Simulation summary

According to r2SCAN meta-GGA, the (10-10) surface of CrIr5 [P-62m] (4.1 Å film) has a DOS near EF (about ±0.2 eV) of 1.325 states/eV per atom, a spin polarisation of the electronic states near the Fermi level of 36.05 % and a highest spin magnetic moment among all atomic sites of 2.882 Bohr magnetons.